Within HSE06 hybrid DFT, a Ga vacancy near the interface of HfO2 on GaAs(110) (3.3 Å into the GaAs from interface 2, the lower (110) face of GaAs against HfO2, at a site bonded to 4 As) (remark: one site in one model) is found to have a net spin moment (charge state -3) of 0.00 μB and a shortest distance across the vacancy, As-As (charge state -3) of 3.44 Å. the reaction AlH3(N(CH3)3)* → AlH2(N(CH3)3)* + H* on Ir(111) precovered with 1.9 hfac per nm² (1.61 nm² cell, hfac: hexafluoroacetylacetonate) was studied in r²SCAN+rVV10//rev-vdW-DF2 (remark: the same calculation in rev-vdW-DF2 missed its lab check on clean surfaces' barriers; it may split as it lands), where its activation barrier from the adsorbed reactant equals 0.19 eV. Within optB86b-vdW, 2L H-WTe$_{2}$ (parallel, AbA BcB → AbA CaC sliding) (stacking listed bottom to top, anions in uppercase) (remark: not checked against measurements; sensitive to the choice of valence shells) is found to have an energy of a shear domain wall (Frenkel-Kontorova model) of 0.949 eV/nm, an energy of a tensile domain wall (Frenkel-Kontorova model) of 1.468 eV/nm and a width of a tensile domain wall (Frenkel-Kontorova model) of 5.59 nm. An ordered monolayer of the carboxylic acid C11H5F17O2 (R-COOH → RCOO* + H*, R = 1H,1H,2H,2H-perfluorodecyl, H* on a surface anion) on bare rutile GeO2(110) (3.74 molecules per nm², 2 per cell) was studied in BEEF-vdW on rev-vdW-DF2 geometries (remark: not checked against measurements; sensitive to the slab's thickness), where its reaction energy per molecule (from the uncoated surface and the gas, negative if favourable) equals -2.09 eV. the [Ga(C$_{3}$H$_{4}$N$_{2}$)$_{3}$(H$_{2}$O)$_{3}$]3+ cation in aqueous media (octahedral, singlet, ligand bound by 3 ring N, protonated at ring N ×3; ligand, in any protonation state: imidazole) was studied in ωB97M-V/SMD//B3LYP-D4 with no outer waters, where its HOMO energy equals -9.600 eV, its LUMO energy (may be a diffuse state) equals 0.389 eV, its continuum solvation energy equals -1513.8 kJ/mol and its dipole moment (about the center of mass) equals 11.06 D. The adsorbed product of the step AlMe2* → AlMe* + Me* (earlier: AlMe3 monomer dissociates at its bond to Me) on clean wurtzite ZnO(10$\bar{1}$0) (adsorbed at a surface density of 0.75 × 10¹⁴ per cm²) was studied in r²SCAN on r²SCAN+rVV10 geometries (remark: the product may have lower forms), where its shift of the vacuum level by the adsorbate (relative to the adsorbate-free surface) equals 0.26 eV. Within r2SCAN meta-GGA, an In atom (bonded to 6 O; 3.64 Å from the defect) at an O vacancy (charge +2; the missing O was bonded to 2 In and 2 Zn; nearest metals Zn at 1.9 Å, In at 1.9 Å, Zn at 2.0 Å, In at 2.5 Å and Zn at 3.0 Å) in non-crystalline In-Zn oxide of metal composition In:Zn = 1:2 (remark: not checked against measurements; a learned potential made the glass; without the cell's charged background, about 0.2 eV higher per unit of positive charge; with the core hole its sign may differ) is found to have an initial-state In 1s binding-energy shift (relative to its element's mean in the defect-free film) of 0.48 eV and an initial-state In 1s binding-energy shift (relative to the same atom without the defect) of 0.58 eV. the reaction Si3H8* + F* → SiH3SiH2SiH2* + HF* on Si/Ti-terminated C54-TiSi2(131) (axes a < b < c) was studied in harmonic transition-state theory on RPBE//rev-vdW-DF2 (remark: a bond is so stretched that an adsorbate may be little more than its pieces; only an estimate, as no saddle converged; further bonds break past the saddle), where its log10 of the backward rate constant in s⁻¹ (300 °C, per site at unit coverages) equals 2.8. The ligand transfer Cl* + Ga(CH3)3 → CH3* + GaCl(CH3)2, which hands CH3 to a top Ni atom (originally bonded to 5 Cl) on (10$\bar{1}$4)-oriented NiCl$_{2}$ surface (1.44 nm^2 surface supercell) was studied in RPBE//r²SCAN+rVV10 (remark: not checked against measurements; its electronic state is in doubt; the product has a lower form), where its reaction energy (from the separated reactants to the separated products) equals 0.31 eV and its desorption energy of the gaseous product equals -0.54 eV. An N atom (in C11H25HfN3; bonded to H, 2 C and Hf) of reacted HfCp(NMe2)3 (turned into C11H25HfN3 (with H2 from the slab, on O)) on hydroxylated β-Ga$_{2}$O$_{3}$(010) (5.8 terminal OH/nm², 5.8 bridging OH/nm²) (adsorbed at a surface density of 0.73 × 10¹⁴ per cm²) was studied in HSE06 ΔSCF on r²SCAN+rVV10 geometries (remark: not checked against measurements; other products may be lower), where its core-level N 1s binding-energy shift (relative to N bonded to 2 C and Hf in gaseous HfCp(NMe2)3, a mean over 3 such atoms) equals 2.86 eV. *SiH$_{3}$CH$_{3}$ → *CH$_{3}$ + *SiH$_{3}$ on CoSi(100) (Co/Si-terminated, Si precoverage 13.7 nm⁻²) (cell cross-section 1.17 nm^2) was studied in rev-vdW-DF2 (remark: this method missed its lab check on clean surfaces' barriers; the clean surface was searched harder than the layer; it binds differently on the clean surface; the clean surface's value is doubtful), where its energy of the transition state less that on the clean surface, both relative to the gas equals 1.70 eV. Within transition-state theory on rev-vdW-DF2 with r²SCAN+rVV10's prefactor, a single Al adatom on Si(100)-(2×1), with one OH and one H on each dimer, and every OH on the same side of the row (remark: the same calculation in r2SCAN+rVV10 missed its lab check on barriers; the adatom is only metastable, as it can react with the surface) is found to have a rate per path of hopping in the easiest direction (25 °C) of 2900 s⁻¹, a rate per path of hopping in the easiest direction (100 °C) of 230000 s⁻¹, a rate per path of hopping in the easiest direction (250 °C) of 3.3e+07 s⁻¹ and a rate per path of hopping in the easiest direction (400 °C) of 5.3e+08 s⁻¹. A gain peak (mostly the N-H stretch of hydrogen-bonded NH bonded to two Si) in the infrared difference spectrum (after less before, reacting groups only, field normal to the surface, 20 cm-1 line width) of the step N-H* + SiPh(OMe)3 → N-SiPh(OMe)2* + MeOH on β-Si$_{3}$N$_{4}$(0001) (NH$_{2}$: 6.0 nm⁻², NH: 6.0 nm⁻²) (supercell cross-section 1.5 nm²) was studied in r²SCAN+rVV10 (remark: such values missed their lab check in r2SCAN+rVV10; the product may have lower forms), where its harmonic wavenumber equals 3238 cm-1. A zirconium-on-gallium substitution (Zr$_{\mathrm{Ga}}$) in cubic GaP (total magnetic moment 0 μB for q = +1 and 1 μB for q = 0) was studied in HISS (remark: such values missed their lab check), where its emission width at 0 K (electron capture at charge +1) equals 0.14 eV and its emission width at 0 K (hole capture at charge 0) equals 0.14 eV. Within HISS, a pair made of an oxygen vacancy and a silicon-on-hafnium substitution (V$_{\mathrm{O}}$–Si$_{\mathrm{Hf}}$) in HfZrO$_{4}$ in Pc (O site, CN = 2 Hf + 1 Zr, ⟨d⟩ = 2.11 Å, M = 1 μB (q = +1) and 0 μB (q = 0), metastable geometry for q = +1) (remark: it has rearranged away from the named sites; one charge is never the lowest (negative U); such values missed their lab check) is found to have a relaxation energy (charge +1, from the geometry of charge 0) of 1.55 eV, a Huang Rhys factor (charge +1, from the geometry of charge 0) of 47, an effective phonon energy (charge +1, along the +1/0 configuration coordinate) of 29 meV, a relaxation energy (charge 0, from the geometry of charge +1) of 1.62 eV, a Huang Rhys factor (charge 0, from the geometry of charge +1) of 43 and an effective phonon energy (charge 0, along the +1/0 configuration coordinate) of 34 meV. An O atom (bonded to 4 In; 3.92 Å from the defect) (the higher in coupling of 2 such) at two interstitial H from a split H2 (charge 0; as one H on metal and a hydroxyl; the metals nearest to either H are In at 1.8 Å, In at 2.6 Å, In at 2.6 Å, In at 2.6 Å and In at 2.7 Å) in a-InGaZnO (In:Ga:Zn = 4:1:1) was studied in HSE06 on r²SCAN geometries (remark: such values missed their lab check; a learned potential made the glass), where its quadrupole coupling C_Q of ¹⁷O equals 2.88 MHz. Substitutional tantalum (Ta$_{\mathrm{Ge}}$) in diamond-cubic Ge (at the measured lattice, charge -1, spin 1, about Td symmetry, nucleus: Ge with 4 Ge at 2.44 to 2.45 Å, 4.03 Å from the atom with the most spin, mean of 12 alike) was studied in DD-PBE0 on HSE06 geometries, where its net spin on the atom (in its Voronoi cell) equals 0.017 electrons. Within RPBE ΔSCF on r²SCAN+rVV10 geometries, a C atom (bonded to O and Mo; one of 2 alike) of intact adsorbed Mo(CO)6 on bare Ta(110) (coverage 0.81 per nm²) (remark: its lab check passed, but had no case like this) is found to have a core-level C 1s binding energy (from the Fermi level, calibrated to one measured line) of 285.62 eV. Within HSE06 hybrid DFT, Hf on Al's site next to a vacancy of N in wurtzite AlN in P63mc (in its lowest form at each charge) (remark: not checked against measurements) is found to have a transition level above valence band (0/-1) of 4.28 eV, a pressure coefficient of the transition level's height above the valence band (0/-1) of 8 meV/GPa and a pressure coefficient of the transition level's depth below the conduction band (0/-1) of 36 meV/GPa. A pair made of a native carbon interstitial and a gallium-on-silicon substitution (C$_{\mathrm{i}}$–Ga$_{\mathrm{Si}}$) in 4H-SiC (lowest-energy structure taken separately for each charge) was studied in DD-r²SCAN (remark: not checked against measurements), where its lowest principal value of the elastic dipole (positive if it expands the crystal) (charge -1, Fermi level at the valence band top) equals 13.4 eV, its middle principal value of the elastic dipole (positive if it expands the crystal) (charge -1, Fermi level at the valence band top) equals 22.1 eV and its highest principal value of the elastic dipole (positive if it expands the crystal) (charge -1, Fermi level at the valence band top) equals 31.1 eV. Within r²SCAN-D4//ωB97X-D3(BJ), gaseous RhBrCl2 (remark: a ground state's spin is unsure) is found to have an energy of the triplet relative to the singlet of -25.1 kJ/mol and an energy of the quintet relative to the singlet of -11.3 kJ/mol. Within RPBE, Ir at the Cu Σ3 (111)[1$\bar{1}$0] symmetric tilt GB (fcc) (solute concentration at the boundary of 1 atom/0.66 nm²) (remark: the same calculation in r2SCAN missed its lab check) is found to have a segregation energy from a substitutional site in bulk Cu (negative if bound) (most stable site) of 0.03 eV. Within RPBE//rev-vdW-DF2, the elementary step *SiI$_{2}$N(C(CH$_{3}$)(NCH(CH$_{3}$)$_{2}$))(CH(CH$_{3}$)$_{2}$) → *SiIN(C(CH$_{3}$)(NCH(CH$_{3}$)$_{2}$))(CH(CH$_{3}$)$_{2}$) + *I on the Co/Si termination of CoSi$_{2}$(110) (remark: the saddle has no imaginary mode on a rigid slab) is found to have an activation barrier from the adsorbed reactant of 0.44 eV. Within HSE06 ΔSCF on r²SCAN+rVV10 geometries, a surface O atom (bonded to 2 Hf, and to Zr of the adsorbate; 0.1 Å below the adsorbate-free surface's top heavy atom; one of 2 alike) beside reacted ZrCp(NMe2)3 (turned into C11H24N3Zr (with H from the slab, on Hf and O)) on surface-hydroxylated m-HfO$_{2}$(001) (7.6 OH_br/nm²) (adsorbed at a surface density of 0.95 × 10¹⁴ per cm²) (remark: its lab check passed, but had no case like this; other products may be lower) is found to have a core-level O 1s binding energy (from the vacuum level of the adsorbate-free surface, calibrated to one measured line) of 534.80 eV and a core-level O 1s binding-energy shift (relative to the substrate's own line) of -0.51 eV. Within HISS, P on N's site next to a vacancy of Ga in wurtzite GaN in P63mc (net spin 0 μB at charge -1 and 1 μB at charge -2) (remark: the same atoms are lower as another defect; a lower electronic state was found; such barriers missed their lab check, and real ones can be far lower) is found to have a classical capture barrier from the configuration-coordinate curves (electron capture at charge -1) of 0.00 eV and a Marcus capture barrier (electron capture at charge -1) of 0.01 eV. Within r²SCAN ΔSCF on r²SCAN+rVV10 geometries, a P atom (in ClP; bonded to Cl, and to 2 O of the surface) of the adsorbed product of the step O-H* + O-PCl2* → (O)2PCl* + HCl (earlier: PCl3 binds at O-H and loses Cl as HCl) on non-crystalline SiO$_{2}$ carrying 4.1 OH per nm² of surface (adsorbed at a surface density of 0.69 × 10¹⁴ per cm²) (remark: its lab check passed, but had no case like this; one small patch, and a learned potential made the glass; the surface is metastable, as it has a lower form; the product may have lower forms) is found to have a core-level P 2p3/2 binding energy (from the vacuum level of the adsorbate-free surface, calibrated to one measured line) of 139.30 eV. Within ωB97X-D3(BJ), the gas-phase protolysis Co(tmeda)Cl2 + HN(CH3)2 → Co(N(CH3)2)(tmeda)Cl + HCl (tmeda: tetramethylethylenediamine) is found to have a Co-N distance (new bond in the first product) of 1.86 Å, a Co-N Mayer bond order (new bond in the first product) of 0.87, a Hirshfeld charge on the Co in the first product of 0.25 e, a H-Cl distance (new bond in the second product) of 1.28 Å and a H-Cl Mayer bond order (new bond in the second product) of 0.99. An interstitial phosphorus atom (P$_{\mathrm{i}}$) in Ni$_{3}$Si in Pm$\bar{3}$m (p(PH$_{3}$) = p(H$_{2}$) = 1 bar, assuming no compound formation) was studied in r²SCAN+rVV10 on rescaled r²SCAN geometries (remark: not checked against measurements; the small cell strains the interstitial, raising its energy), where its log10 of the solubility in P atoms per host atom (100 °C) equals -37.1, its log10 of the solubility in P atoms per host atom (400 °C) equals -20.0 and its log10 of the solubility in P atoms per host atom (800 °C) equals -11.9. The reaction Si-CH3 + H2S → Si-SH + CH4 of one molecule with one Si-CH3 bond in amorphous porous organosilicate (SiCOH) with a 2:3 molar ratio of methyl groups to silicon (Si$_{27}$C$_{18}$O$_{45}$H$_{54}$ structural model) (at one 1.84 Å bond picked for a low product, with the attacked Si bonded to 3 O and 1 C, and the leaving C to 3 H and 1 Si at angles of 109°, 111° and 113° to the bond, in the product) was studied in r²SCAN+rVV10 (remark: the glass is a bond-switching model), where its Bader charge of the attacked Si equals 3.13 e and its Bader charge of the molecule's S equals -0.71 e. Within r²SCAN ΔSCF, an O atom (of a hydroxyl; neighbours In at 2.18 Å (which has 4 O), In at 2.23 Å (6 O), In at 2.32 Å (7 O); H at 0.980 Å; 0.98 Å from the defect) at interstitial H (charge -1; as a hydroxyl; nearest metals In at 2.6 Å, In at 2.8 Å, In at 2.8 Å, In at 2.8 Å and Ga at 2.8 Å) in non-crystalline In-Ga oxide of metal composition In:Ga = 2:1 (remark: a learned potential made the glass; metals trap two of the electrons, and in HSE06 such forms are almost never as stable as charge +1; includes a lasting rearrangement of the glass; without the cell's charged background, about 0.2 eV higher per unit of positive charge) is found to have a core-level O 1s binding-energy shift (relative to its element's mean in the defect-free film) of 0.62 eV. An O atom (neighbours Zn at 1.99 Å (which has 4 O), Zn at 2.02 Å (5 O), In at 2.09 Å (5 O), In at 2.11 Å (6 O); 2.61 Å from the defect) at an O vacancy holding one H (charge +1; as H on metal; the missing O was bonded to 1 In and 2 Ga; nearest metals Ga at 1.6 Å, Ga at 2.8 Å, In at 2.8 Å, In at 2.9 Å and Zn at 3.2 Å) in a-InGaZnO (In:Ga:Zn = 1:2:1) was studied in r2SCAN meta-GGA (remark: such values missed their lab check; a learned potential made the glass), where its quadrupole coupling C_Q of ¹⁷O equals 2.61 MHz and its field-gradient asymmetry η equals 0.28. Within RPBE//rev-vdW-DF2, SiFI2 adsorbed on the Si/Ti termination of Ti5Si3(0001) (remark: the same calculation in rev-vdW-DF2 missed its lab check; the program warned about an electronic state) is found to have a formation energy (against HF(g), SiH4(g), HI(g) and H2(g)) of -3.92 eV.